DFT results

Compound	Space group	Functional	Result
NiFeZr<sub>4</sub>	P4/mmm	DFT (PBEsol)	bulk modulus K 127 GPa
Sr4Bi2O	I4mm	DFT (r2SCAN)	lowest Γ-point phonon frequency excluding acoustic modes (imaginary reported as negative) 54.38 cm⁻¹; ⟨ε<sub>∞</sub>⟩ 8.084; long-wavelength index of refraction (isotropic average) 2.843